{"formula": "gas-phase dissociative electron attachment e⁻ + AuMe(PMe3) → AuMe⁻ + PMe3", "xc": "ωB97M-V//ωB97X-D3(BJ)", "remark": "not checked against measurements", "thermochemical threshold at 0 K [eV]": 1.43}
{"formula": "gas-phase electron–SO2F2 collision process yielding the SO2F⁺ fragment ion, a neutral F atom and 2 free electrons", "xc": "B2GP-PLYP-D3(BJ)//ωB97X-D3(BJ)", "remark": "not checked against measurements", "thermochemical threshold at 0 K [eV]": 15.01}
{"formula": "the gas-phase dissociative ionization e⁻ + PBr2 → PBr⁺ + Br + 2 e⁻", "xc": "ωB97M-V//ωB97X-D3(BJ)", "remark": "not checked against measurements", "thermochemical threshold at 0 K [eV]": 11.52}
{"formula": "electron-impact fragmentation of CHClI gas into the cation CHI⁺ and the atomic anion Cl⁻", "xc": "B2GP-PLYP-D3(BJ)//ωB97X-D3(BJ)", "remark": "not checked against measurements", "thermochemical threshold at 0 K [eV]": 8.68}